Calculated properties

compound; symmetry; theory; onset of strong absorption (10 per μm) [eV]; reflectance at 589 nm [%]; refractive index at 589 nm; extinction coefficient at 589 nm; refractive index at 193 nm; extinction coefficient at 193 nm
HgCuAgSiSe4; I-4; DFT-HSE06; 2.296; 25.24; 2.978; 0.331; 2.182; 1.497